Simulation summary

Formula & Case & Method & Remark & Result \\
\hline
non-crystalline InGaZnO$_{4}$ & one He atom, at one cell's lowest site, centred 2.27 Å from the nearest atom of the undisturbed glass, closest contact He to Ga 2.31 Å & r2SCAN+rVV10 & not checked against measurements; a learned potential made the glass & solution energy (from the free gas, negative if bound) 0.19 eV; zero-point correction to the solution energy 0.05 eV \\
SiO$_{2}$ (amorphous, dried, strained and exposed Si, free OH: 1.4/nm²) & C atom (bonded to H, 2 C and Ru; one of 5 alike) of intact adsorbed (2,4-dimethylpentadienyl)(ethylcyclopentadienyl)ruthenium, coverage 0.69 per nm² & r2SCAN ΔSCF on r2SCAN+rVV10 geometries & its lab check passed, but had no case like this; one small patch, and a learned potential made the glass; the surface is metastable, as it has a lower form & core-level C 1s binding energy (from the vacuum level of the adsorbate-free surface, calibrated to one measured line) 291.81 eV \\
Cl-terminated m-HfO$_{2}$($\bar{1}$11) (9.2 Cl nm⁻²) & ligand transfer Cl* + HCOOH → HCOO* + HCl, which hands HCOO to a top Hf atom (originally bonded to 4 O and 3 Cl), 1.31 nm² cell & r2SCAN+rVV10 & includes the strain of a crowded layer & O-Hf distance at the transition state (a bond that the reaction forms) 2.06 Å; H-Cl distance at the transition state (a bond that the reaction forms) 1.65 Å; H-O distance at the transition state (a bond that the reaction breaks) 1.12 Å; Cl-Hf distance at the transition state (a bond that the reaction breaks) 4.17 Å; lower bound on the transition state's imaginary frequency 61 cm-1 \\
Ru(0001) with adsorbed SiH$_{3}$(NiPr$_{2}$) and no other surface species or termination layer & coverage 0.99 per nm², reacted: split into SiC6H14N (on Ru) and 3 × H (on Ru), 3 Si-H bonds opened & rev-vdW-DF2 & the same calculation in r2SCAN+rVV10 missed its lab check; other products may be lower & reactive adsorption energy from the gas (negative if exothermic) -4.20 eV \\